YRuGe (space group #139) | r²SCAN | elastic shear modulus: 61.2 GPa | E-modulus: 151 GPa | Poisson coefficient: 0.23 | crystallographic density Dx: 7.34 g cm⁻³ | bulk modulus (K): 93.4 GPa | Ranganathan–Ostoja-Starzewski anisotropy index: 0.64
La₂NiRh₃Ga₄ (space group #115) | r²SCAN | elastic shear modulus: 22.5 GPa | E-modulus: 63.5 GPa | Poisson coefficient: 0.41 | crystallographic density Dx: 8.29 g cm⁻³ | bulk modulus (K): 115 GPa | Ranganathan–Ostoja-Starzewski anisotropy index: 1.4
Na₂CrH₂F₈ (space group #12) | r2SCAN+U | elastic shear modulus: 21.4 GPa | E-modulus: 53.8 GPa | Poisson coefficient: 0.26 | crystallographic density Dx: 2.97 g cm⁻³ | bulk modulus (K): 36.0 GPa | Ranganathan–Ostoja-Starzewski anisotropy index: 0.63
LaMg₅Pd₂ (space group #71) | r²SCAN | elastic shear modulus: 20.9 GPa | E-modulus: 56.0 GPa | Poisson coefficient: 0.34 | crystallographic density Dx: 4.45 g cm⁻³ | bulk modulus (K): 57.1 GPa | Ranganathan–Ostoja-Starzewski anisotropy index: 0.88
Sc₅MnRh₆ (space group #71) | r²SCAN | elastic shear modulus: 67.0 GPa | E-modulus: 175 GPa | Poisson coefficient: 0.31 | crystallographic density Dx: 7.71 g cm⁻³ | bulk modulus (K): 153 GPa | Ranganathan–Ostoja-Starzewski anisotropy index: 0.02
cubic inverse perovskite Ca₃SiO | r²SCAN | elastic shear modulus: 56.2 GPa | E-modulus: 131 GPa | Poisson coefficient: 0.17 | crystallographic density Dx: 2.64 g cm⁻³ | bulk modulus (K): 66.1 GPa | Ranganathan–Ostoja-Starzewski anisotropy index: 0.01
ScAu3 (space group Pmmn) | r²SCAN | elastic shear modulus: 40.3 GPa | E-modulus: 110 GPa | Poisson coefficient: 0.36 | crystallographic density Dx: 14.7 g cm⁻³ | bulk modulus (K): 133 GPa | Ranganathan–Ostoja-Starzewski anisotropy index: 0.45
MgIrIn₄ (space group #140) | r²SCAN | elastic shear modulus: 26.4 GPa | E-modulus: 71.3 GPa | Poisson coefficient: 0.35 | crystallographic density Dx: 8.63 g cm⁻³ | bulk modulus (K): 77.7 GPa | Ranganathan–Ostoja-Starzewski anisotropy index: 0.54
C₈H₂O₃Br₂ (space group #2) | r2SCAN+rVV10 | elastic shear modulus: 5.7 GPa | E-modulus: 14.9 GPa | Poisson coefficient: 0.31 | crystallographic density Dx: 2.51 g cm⁻³ | bulk modulus (K): 11.7 GPa | Ranganathan–Ostoja-Starzewski anisotropy index: 15
Rb₂HgSnTe₄ (space group #121) | r2SCAN+rVV10 | elastic shear modulus: 11.8 GPa | E-modulus: 29.5 GPa | Poisson coefficient: 0.25 | crystallographic density Dx: 5.80 g cm⁻³ | bulk modulus (K): 19.9 GPa | Ranganathan–Ostoja-Starzewski anisotropy index: 0.20
anti-K2NiF4-type Ca₄Bi₂O | r2SCAN+rVV10 | elastic shear modulus: 34.7 GPa | E-modulus: 85.0 GPa | Poisson coefficient: 0.22 | crystallographic density Dx: 5.40 g cm⁻³ | bulk modulus (K): 51.1 GPa | Ranganathan–Ostoja-Starzewski anisotropy index: 0.19
ZnMnGa4S8 (space group P-4) | r²SCAN | elastic shear modulus: 27.9 GPa | E-modulus: 70.2 GPa | Poisson coefficient: 0.26 | crystallographic density Dx: 3.64 g cm⁻³ | bulk modulus (K): 47.6 GPa | Ranganathan–Ostoja-Starzewski anisotropy index: 0.94